Simulation summary

An In atom (with a share of the trapped electrons; neighbours O at 2.12, 2.19, 2.23 and 2.45 Å; nearest metal In at 2.75 Å; 2.91 Å from the defect) at interstitial H (charge -1; as a hydroxyl; nearest metals Ga at 2.5 Å, In at 2.7 Å, Ga at 2.9 Å, In at 2.9 Å and Ga at 3.1 Å) in amorphous multicomponent oxide with In, Ga and Zn cations in a mole ratio of 2:3:1 was studied in r2SCAN (remark: not checked against measurements; a learned potential made the glass; metals trap two of the electrons, and in HSE06 such forms are almost never as stable as charge +1; without the cell's charged background, about 0.2 eV higher per unit of positive charge; with the core hole its sign may differ), where its initial-state ΔBE(In 1s) vs. the In mean in the defect-free film equals -0.03 eV and its defect-induced initial-state shift in the In 1s binding energy of the same atom equals 0.01 eV.
Within r²SCAN on r²SCAN+rVV10 geometries, a surface O atom (bonded to 2 Al, and to Sb of the adsorbate; accepting an H bond from O; level with the adsorbate-free surface's top heavy atom) beside the adsorbed product of the step O-H* + SbCl3 → O-SbCl2* + HCl on hydroxylated α-Al2O3(0001), with 15.3 bridging OH per nm² (coverage 0.73 per nm²) (remark: the product may have lower forms) is found to have an O Bader charge (ground state) of -1.44 e.
SrTiO3 in the perovskite structure with 1 Ba and 1 Zr substituting for Sr and Ti, respectively, per 8 f.u. (one quasi-random cell, stress-free, space group R3, pseudocubic axes a ≤ b ≤ c, single domain at 0 K and fixed strain) was studied in LDA (remark: the same calculation in r2SCAN+rVV10 missed its lab check; the cell is polar, so this may be a frozen ferroelectric's response; omits the quantum motion that keeps real SrTiO3 non-polar), where its Tr(ε_static)/3 equals 104, its static relative permittivity along the a axis equals 104, its zero-frequency dielectric constant for E ∥ b equals 104 and its static permittivity εc equals 104.
gaseous V(NMe2)3 (name: tris(dimethylamido)vanadium) was studied in binary-encounter-Bethe (BEB) theory on G0W0 levels//ωB97X-D3(BJ) (remark: not checked against measurements), where its total ionisation cross section σ_ion for 8 eV electrons equals 0.145 Å², its total ionisation cross section σ_ion for 10 eV electrons equals 1.33 Å², its total ionisation cross section σ_ion for 12 eV electrons equals 2.76 Å², its total ionisation cross section σ_ion for 15 eV electrons equals 5.75 Å², its total ionisation cross section σ_ion for 20 eV electrons equals 12.6 Å² and its total ionisation cross section σ_ion for 30 eV electrons equals 22.2 Å².
TDMAZ/Al(111) (clean surface) (coverage 0.91 per nm², intact) was studied in r²SCAN+rVV10, where its ΔΦ_ads equals -1.31 eV.
Within PBEsol, the band of the rock of CH3 bonded to Si (mixed with the antisymmetric Si-C stretch of CH3 bonded to Si; the 2nd highest in wavenumber of 3 such; 2 modes per cell) at the reacting site after the step O-H* + SiMe3(NMe2) → O-SiMe3* + HNMe2 on 4H-SiC(0001):OH (1 OH per top Si) (1.0 nm² cell) (remark: not checked against measurements; an idealized termination; the product may have lower forms; rough, from few k-points) is found to have an IR band intensity per simulation cell (sum over both field directions parallel to the surface) of 97 km/mol.
The band of the O-H stretch of weakly hydrogen-bonded OH bonded to Si (3 modes per cell) at the reacting site after the step O-SiMe3* + WF6 → O-WF5* + SiMe3F (earlier: SiMe3(NMe2) binds at O-H and loses NMe2 as HNMe2) on α-cristobalite SiO2(101) with 4.9 single silanols per nm² (1.6 nm² cell) was studied in r²SCAN+rVV10 (remark: such values missed their lab check in r2SCAN+rVV10; the product may have lower forms), where its harmonic vibrational frequency (intensity-weighted average) equals 3753 cm-1 and its harmonic wavenumber after deuteration (H → D) equals 2734 cm-1.
The etch step (*Si)2(*SiH)SiH + Br(g) → (*Si)2(*SiH)Si• + HBr(g) (Br• taking H) on H-terminated Si(100)-(2×1) (one H per dimer atom) (1.18 nm² cell) was studied in HSE06-D3(BJ)//r²SCAN+rVV10 with a ωB97M-V cluster correction (remark: not checked against measurements; the product is barely a minimum; without the halogen atom's spin-orbit coupling), where its relative energy of the adsorbed product state (separated reactants = 0) equals -0.44 eV.
Within r2SCAN, an O atom (bonded to 4 In; 2.49 Å from the defect) at an O vacancy holding one H (charge +1; as H on metal; the missing O was bonded to 2 In and 2 Zn; nearest metals Zn at 1.9 Å, In at 2.1 Å, In at 2.2 Å, Zn at 2.7 Å and Zn at 3.4 Å) in amorphous In-Zn oxide (In:Zn = 1:2) (remark: such values missed their lab check; a learned potential made the glass; includes a lasting rearrangement of the glass) is found to have a ¹⁷O quadrupole coupling C_Q (eQV_zz/h) of 2.90 MHz and a quadrupolar asymmetry parameter ηQ of 0.26.
gaseous SnMe3(OSiH3) (name: trimethyl(siloxo)tin) was studied in binary-encounter-Bethe (BEB) theory on G0W0 levels//ωB97X-D3(BJ) (remark: not checked against measurements), where its electron energy at the ionization cross section maximum equals 70 eV.
Within r²SCAN-D4/SMD//B3LYP-D4, the aqueous cleavage of the Si-C bond of SiF3-CH2CH2SiH3 (a cluster model of SiC or SiCO) by OH⁻ (3 further explicit waters, etchant at 1 mol/L, associative path) (remark: this method missed its lab check) is found to have a Gibbs free energy of the reactant complex relative to the separated reactants at 25 °C of 30.5 kJ/mol, a ΔGIM relative to the sum of the isolated reactants (adduct intermediate, T = 25 °C) of -45.8 kJ/mol, a Gibbs energy of TS II relative to the separated reactants, Si–O bond formation, Si–C bond cleavage and H transfer, 25 °C of 79.3 kJ/mol and a Gibbs free energy of the product complex relative to the separated reactants at 25 °C of -152.3 kJ/mol.
Within r²SCAN+rVV10, antipolar orthorhombic Pbca Hf0.5Zr0.5O2 with an aluminum cation fraction of 12.5% and a compensating oxygen-vacancy concentration of 3.12% of O sites (clamped to the polar phase's (001) plane at +2% biaxial strain, in its own lowest orientation, one quasi-random Hf14Zr14Al4O62 cell) is found to have a V per cation of 33.26 Å³ and an average in-plane normal stress, (σ1 + σ2)/2, tension positive of 7.5 GPa.
Within DD-PBE0 on HSE06 geometries, tantalum at the titanium position in rutile titanium dioxide in #136 (charge 0, spin 1/2, about C2v symmetry, nucleus: Ti with 6 O at 2.00 to 2.03 Å, with the most spin) (remark: hardly checked against measurements for such a metal; the defect's images may have set the spin's place; much of the isotropic part may be the PAW potential's error; the orbital term is left out, and may be large) is found to have a ⁴⁷Ti isotropic hyperfine coupling constant of 21.2 MHz.
Within ωB97X-D3(BJ), the protonolysis reaction Mo(NH2)Cl4(g) + NH3(g) → Mo(NH2)2Cl3(g) + HCl(g) is found to have a length of the reacting Mo–Cl bond in the first reactant of 2.30 Å, a Mayer bond index for the Mo-Cl bond that reacts in the first reactant of 1.11, a net charge on the Mo atom in reactant 1 by Hirshfeld partitioning of 0.70 e, a R_H–N (reacting bond in reactant 2) of 1.01 Å and a Mayer bond order in reactant 2 of the H–N bond involved in the reaction of 1.00.
Within PBEsol on HSE06 geometries, Co on Hf's site in HfZrO4 in Pc (polar orthorhombic phase, Hf and Zr in alternate (001) planes, charge 0, spin 5/2, about C1 symmetry, nucleus: Hf with 7 O at 2.01 to 2.35 Å, 3.97 Å from the atom with the most spin) (remark: a lower, rearranged state exists) is found to have an integrated spin magnetization in the atom's Voronoi volume of -0.002 electrons.
rock-salt GaN co-doped with 25 at.% Zn and 25 at.% Ge (cation basis) (stress-free, one quasi-random Ga24Zn12Ge12N48 cell) was studied in LDA (remark: the same calculation in r2SCAN+rVV10 missed its lab check), where its total energy difference with respect to the wurtzite phase equals 745.1 meV per formula unit.
Within r2SCAN, an O vacancy holding two H (charge +2) in amorphous multicomponent oxide with In, Ga and Zn cations in a mole ratio of 2:1:1 (remark: not checked against measurements; a learned potential made the glass; without the cell's charged background, about 0.2 eV higher per unit of positive charge; with the core hole its sign may differ; some sites include a lasting rearrangement of the glass) is found to have a defect-induced change in the average initial-state 1s binding energy of the same non-hydroxyl oxygen atoms within 4 Å of the defect (mean across 8 sites) of 0.17 eV, an initial-state O 1s binding energy shift (averaged over non-hydroxyl O within 4 Å of the defect, relative to the same atoms in the defect-free structure, minimum of 8 sites) of 0.06 eV and an initial-state ΔEB(O 1s) (mean for non-hydroxyl O within 4 Å of the defect, referenced to the same atoms in the defect-free cell, highest of 8 sites) of 0.27 eV.
Within LAK with a full core hole on r²SCAN geometries, an O atom (neighbours Ga at 1.93 Å (which has 4 O), Zn at 2.02 Å (4 O), Zn at 2.02 Å (4 O), In at 2.11 Å (4 O); 3.98 Å from the defect) at an O vacancy (charge 0; the missing O was bonded to 1 In, 2 Ga and 1 Zn; nearest metals In at 1.6 Å, Ga at 2.0 Å, Zn at 2.1 Å, Ga at 2.2 Å and Zn at 3.6 Å) in amorphous multicomponent oxide with In, Ga and Zn cations in a mole ratio of 1:3:2 (1 eV broadening, energy scale calibrated to ZnO's measured peak) (remark: such values missed their lab check; a learned potential made the glass) is found to have an O K-edge onset energy (σ = 0.25 Mb) of 532.28 eV, an intensity-weighted mean energy of the O K-edge absorption (528–548 eV) of 538.70 eV, an energy position of peak 1 of 4 in the O K-edge X-ray absorption near-edge structure of 533.9 eV, an energy of the 2nd of 4 peaks in the O K-edge XANES of 535.9 eV, an energy of the 3rd of 4 absorption maxima at the oxygen K edge of 540.0 eV and an O K-edge NEXAFS peak position (4th of 4) of 543.9 eV.
Within CCSD(T)//ωB97X-D3(BJ), the gas-phase oxidative addition of PH3 to RhCl(PF3) to form RhH(PH2)Cl(PF3) (remark: the same calculation in ωB97M-V missed its lab check on activation energies; its basis overbinds saddles with such heavy atoms, so the barrier is probably too low) is found to have an enthalpy of activation at 298 K (triplet pathway, from separated reactants) of -38.4 kJ/mol.
The recoil ejection of MgF4 from the surface of initially bare MgO(100) surface with O replaced by 2 F (8.5 per nm²) (kick along the outward normal to the group MgF4 as a whole with ligands that it shared with its neighbours, which has 1 Mg-O and 6 F-Mg bonds to the surface and whose Mg is outermost, 1.41 nm² cell at 0 K, one trajectory after a recoil of 11.25 eV) was studied in r²SCAN molecular dynamics, where its ejection angle from the surface normal as the MgF2 clears the surface equals 15 °, its tangential translational energy of the MgF2 fragment as it breaks free of the surface equals 0.03 eV, its E_kin (rot. + vib.) of the outgoing MgF2 as it escapes the surface equals 0.20 eV, its kinetic energy of the substrate when the MgF2 group clears the surface equals 2.00 eV and its largest slab-atom displacement at the moment the ejected MgF2 comes clear equals 4.02 Å.
An O atom (bonded to 2 In and 1 Ga; 3.87 Å from the defect) at an O vacancy (charge +2; the missing O was bonded to 3 In and 1 Ga; nearest metals In at 2.3 Å, Ga at 2.4 Å, In at 2.5 Å, In at 3.2 Å and Ga at 3.5 Å) in indium gallium oxide (amorphous, 2 In per 1 Ga) was studied in LAK on r²SCAN geometries (remark: such values missed their lab check; a learned potential made the glass), where its ¹⁷O quadrupole coupling C_Q (eQV_zz/h) equals 4.54 MHz.
Within LAK with a full core hole on r²SCAN geometries, an O atom (neighbours Ga at 1.97 Å (which has 5 O), Zn at 2.04 Å (4 O), In at 2.09 Å (5 O), In at 2.33 Å (7 O)) in amorphous multicomponent oxide with In, Ga and Zn cations in a mole ratio of 5:1:3 (defect-free, quenched sample 5, 1 eV broadening, energy scale calibrated to ZnO's measured peak) (remark: not checked against measurements; a learned potential made the glass) is found to have a peak absorption cross section at the oxygen K edge (1st peak out of 2) of 0.95 Mb and a cross section at the 2nd of 2 maxima in the O K-edge NEXAFS of 0.73 Mb.
the reaction Al(CH3CH(CH2)CH3)2Cl* → Al(CH3CH(CH2)CH3)2* + Cl* on Al-terminated NiAl(100) was studied in RPBE//rev-vdW-DF2 (remark: this method puts whole depositions too far uphill), where its reaction energy with each species adsorbed separately equals -0.35 eV.
An O atom (bonded to 2 In and 2 Ga at 1.90 to 2.62 Å) in amorphous multicomponent oxide with In, Ga and Zn cations in a mole ratio of 3:1:1 (defect-free, quenched sample 7) was studied in HSE06 on r²SCAN geometries (remark: such values missed their lab check; a learned potential made the glass), where its ¹⁷O quadrupole coupling C_Q (eQV_zz/h) equals 4.93 MHz.